Simulation summary

compound  symmetry  theory  computed E_gap [eV]  experiment
Mg2GeS4  Fd-3m, cubic  G0W0 with spin-orbit coupling  1.83  -
α-potassium lutetium tungstate  -  r²SCAN  3.99  -
Ga2Mg2Sb2TeSe  Pm, monoclinic  r2SCAN+rVV10  1.12  -
BeAlB  P-6m2  r²SCAN  0.00  -
InSb2SeS3Cl  P2/m, monoclinic  r2SCAN+rVV10  1.33  -
Ga12HgCs4Sb6P4  I-43m, cubic  HSE06  1.39  -
CuAu-ordered copper aluminum diselenide  -  TASK  2.09  CuAlSe2 (chalcopyrite, I-42d): band gap 2.67 eV
Ba2Sr3P3H  Cm  r2SCAN+rVV10  1.48  -
KZnAs  P63/mmc  DD-RSH-CAM with spin-orbit coupling  1.39  -
LaMgP2  P21/c  HSE06  0.34  -
ordered Ge0.25Si0.75C  Pmn21, orthorhombic  evGW0  3.61  -
GaS  C2/m  HSE06+D3  2.87  GaS (P63/mmc): band gap 2.5 eV
Zr4ScSi3  I4/mcm, tetragonal  r²SCAN  0.00  -
rock-salt lead selenide  Fm-3m, cubic  r2SCAN+rVV10  0.57  band gap 0.27 eV (halite)
OsHfLuB2  P4/mbm, tetragonal  r²SCAN  0.00  -
CdZn2As2  I41/acd  HSE06  0.70  -
Sn3GeO8  Immm  evGW0  3.56  -
Po2Te  C2, monoclinic  optB86b-vdW  0.08  -
KNiO2  C2/m  r2SCAN+U  1.99  -
InZnCdSbTe2  Cm, monoclinic  r2SCAN+rVV10  0.91  -
Zn2SiSe4  P-42m, tetragonal  r2SCAN+rVV10  2.03  -
Zn3Si2As6H4  I-42d, tetragonal  r2SCANh  2.36  -
K6LiCu3Si2As6  R32  HSE06  0.71  -
TaHfKRbON3  Pbca, orthorhombic  HSE06  3.25  -
NaHg3  P63/mmc  r²SCAN  0.00  -
Al9Zr10C16  P63/mmc, hexagonal  r²SCAN  0.00  -
Ga2MnGeN4  Pmn21, orthorhombic  HSE06  2.63  -
Si5As6H2  I-43m, cubic  r²SCAN  1.77  -
Cr2TiO7  C2  r2SCAN+U  0.00  -
Ag3YTe3  R3m, rhombohedral  G0W0 with spin-orbit coupling  0.78  -
Al2CaSi2  P-3m1, trigonal  HSE06  0.00  band gap 0 eV (Al2CaSi2 type, a metal, no gap)
ordered Hg0.5Cd0.5P2  C2221, orthorhombic  HSE06  1.02  -